Within r2SCAN+rVV10, TlAg2SbCl6 (space group R-3) is found to have an average volume per atom of 27.9 Å³ per atom.
NaPdPSe4 (space group I4/mcm) was studied in r2SCAN + SOC, where its magnitude of the valence-band spin splitting equals 0.00 meV, its k-linear spin-splitting coefficient of the valence band equals 0.00 eV Å, its energy separation of the spin-split conduction bands equals 0.00 meV and its spin-splitting coefficient α_CB equals 0.00 eV Å.
Ca5Sn2Te2 (space group Cmce) was studied in r2SCAN+rVV10, where its Te 5p orbital occupancy per atom equals 5.3 and its Te 5p-band center vs. VBM (occupied states) equals -3.04 eV.
Within DFT (r2SCAN), the strontium calcium rhodium oxide Sr2CaRhO6 (space group P21/c) is found to have a mean combined spin moment of each Rh atom and the polarization it induces of 2.9 μB.
intermetallic CaPd4CuSn2 (space group R-3m) was studied in DFT (r2SCAN), where its hyperbolic spectral bandwidth Δ(ħω) equals 0.00 eV and its average interband contribution to Im(ε) in the 800–2500 nm range equals 14.
the rubidium lithium plutonium chloride RbLi2PuCl6 (space group R-3) was studied in r2SCAN+rVV10 shifted to the HSE06 gap, where its n_⊥c (λ = 589 nm) equals 1.60 and its index of refraction along c at a wavelength of 589 nm equals 1.58.
the barium platinum scandium oxide Ba8Pt4Sc3O18 (space group Pm-3m) was studied in DFT (r2SCAN) (remark: metallic, and in good metals electrons carry most of the heat), where its Pugh ratio (K/G) equals 2.06, its speed of sound (longitudinal) equals 5.18 km s⁻¹, its v_t equals 2.81 km s⁻¹, its mean sound speed equals 3.13 km s⁻¹, its Debye temperature (Θ_D) equals 366 K and its minimum lattice thermal conductivity equals 0.92 W/mK.
Within r2SCAN+rVV10, MgSe (space group I4/m) is found to have an electric field gradient V_zz at Mg of 0.92 ×10²¹ V/m², an EFG asymmetry parameter η at the Mg site of 0.42, a Mg NQCC (absolute value) of 4.40 MHz, a highest zero-field quadrupole resonance frequency of the Mg nuclei of 1.28 MHz, an electric field gradient V_zz at Se of -3.26 ×10²¹ V/m² and an EFG asymmetry parameter η at the Se site of 0.99.
intermetallic FeNi4Pt3 (space group Immm) was studied in DFT (r2SCAN), where its elastic modulus c44 equals 121 GPa, its elastic modulus c55 equals 125 GPa and its elastic modulus c66 equals 125 GPa.
intermetallic Sc4MgHf2 (space group R-3m) was studied in DFT (r2SCAN), where its formation energy per atom equals 0.03 eV atom⁻¹.
Within DFT (r2SCAN), TmCoSi (space group Pnma) is found to have a bulk modulus of 113 GPa.
CsNa2Li4B7O14 (space group P-1) was studied in DFT (r2SCAN), where its energy separation ΔE to the next valence band equals 0.00 eV.
Within DFT (r2SCAN), Ti8Nb2Rh (space group C2/m) is found to have an unscreened plasma frequency of 2.38 eV, a v_F,rms of 1.94 ×10⁵ m/s, an electrical resistivity times electron MFP of 18.7 ×10⁻¹⁶ Ω m², a plasma frequency along the direction where it is lowest of 2.06 eV, a largest principal plasma frequency of 2.60 eV and a figure of merit ρλ along the optimal transport axis of 16.3 ×10⁻¹⁶ Ω m².
the gold scandium sulfide AuScS2 (space group C2/m) was studied in r2SCAN + SOC, where its magnitude of the valence-band spin splitting equals 0.00 meV, its k-linear spin-splitting coefficient of the valence band equals 0.00 eV Å, its energy separation of the spin-split conduction bands equals 0.00 meV and its spin-splitting coefficient α_CB equals 0.00 eV Å.
the uranium platinum germanide UPtGe (space group Imm2) was studied in DFT (r2SCAN), where its ε_2^inter(0.5 eV) equals 62, its ε_2^inter(0.75 eV) equals 37, its ε_2^inter(1 eV) equals 29, its ε_2^inter(1.25 eV) equals 24, its ε_2^inter(1.5 eV) equals 24 and its ε_2^inter(2 eV) equals 21.
the strontium magnesium nitride Sr6Mg2N (space group Fm-3m) was studied in DFT (r2SCAN), where its formation energy per atom equals -0.26 eV atom⁻¹.